At the LDA level, Ba2SiGeSe6 in C2 shows a mean atomic volume of 27.1 Å3/atom.
At the PBEsol level, Ta5Mo2 in R-3m shows a mean atomic volume of 16.9 Å3/atom.
According to vdW-DF-C09, BaMg2H6 in P4/mmm has a mean atomic volume of 13.9 Å3/atom.
At the PET-OMAD-S (machine-learned potential) level, SiSO in I212121 shows a mean atomic volume of 18.2 Å3/atom.
At the r2SCAN+rVV10 level, BaCu2P4 in Fddd shows a mean atomic volume of 20.5 Å3/atom.
At the HSE06 level, Ba2ZrSnO6 in Fm-3m shows a mean atomic volume of 14.3 Å3/atom.
At the HSE06 level, Ti2TaAl3 in Cmmm shows a mean atomic volume of 16.1 Å3/atom.
At the r2SCAN+SOC level, BaZn2GeSn in I4mm shows a mean atomic volume of 23.8 Å3/atom.